| compound | space group | case | theory | remark | result | measured |
|---|---|---|---|---|---|---|
| HfTiGe2Si2 | F222 | - | PET-OMat-S (machine-learned potential) | without LO-TO splitting | maximum zone-center phonon frequency (no LO-TO splitting) 315 cm^-1 | - |
| MgO | F-43m | - | PBE+D3(BJ) | - | ω_max(Γ) of the simulation cell 534.1 cm^-1 | - |
| SnBiSbS4 | - | atomically thin sheet | PBE+D3(BJ) | doubtful | CBM depth below vacuum 5.32 eV | - |
| TaCoMo | P3m1 | - | GGA-PBE | - | volume per atom 15.2 Å3/atom | - |
| Si4GeC3 | P-43m | - | GGA-PBEsol | - | mass density 3.641 g/cm³; average nearest-neighbor distance ⟨d_NN⟩ 1.991 angstrom; lattice constant a 4.654 angstrom; mean Ge–neighbor distance (4 nearest neighbors) 2.204 angstrom; mean C–neighbor distance (4 nearest neighbors) 1.960 angstrom | - |
| beta-tridymite silica | P63/mmc | - | GGA-PBE | - | enthalpy of formation -2.68 eV atom⁻¹ | SiO2 (alpha quartz, P3121): formation enthalpy = -910.94 kJ/mol |
| SnPb3O4 | I4mm | atomically thin sheet, number of layers: 2 | rVV10 | - | average nearest-neighbor distance ⟨d_NN⟩ 2.294 angstrom; thickness d from the bottommost to the topmost atom 7.579 angstrom; mean interlayer distance 5.105 angstrom | - |
| Co4Sb3AsS4 | R3 | - | GGA-PBEsol | - | calculated band gap 0.45 eV | - |